## O vacancy near the amorphous SiO2/amorphous InGaZnO4 interface (model 2), 3.2 Å into the amorphous InGaZnO4 from interface 1
TASK results
remark: one site in one model; a metastable level in HSE06; the same calculation in HSE06 missed its lab check
(+1/0) charge transition level above the VBM of amorphous InGaZnO4: 1.22 eV

## an O vacancy with 2 N in place of 2 O beside it near the interface of amorphous Al2O3 on amorphous InGaZnO4, 0.6 Å into the amorphous Al2O3 from interface 1
r²SCAN results
remark: one site in one model; a metastable level in HSE06; includes a wider rearrangement of the stack; the same calculation in HSE06 missed its lab check
(+3/+2) charge transition level above the VBM of amorphous InGaZnO4: 0.39 eV
(+2/+1) charge transition level above the VBM of amorphous InGaZnO4: 0.72 eV
(+1/0) charge transition level above the VBM of amorphous InGaZnO4: 0.96 eV